DFT results

r2SCAN+rVV10 gives Ca₂TiRuO₆ (calcium titanium ruthenium oxide) (P4/mmm, tetragonal) a net magnetic moment μ of 0.10 Bohr magnetons per atom. rigid-ion Morse (force field) gives a (100) slab of ordered Zr₀.₅Ti₀.₅O₂ (C2/m, monoclinic) (5.1 Å film) a γ_surf of 1.63 J/m².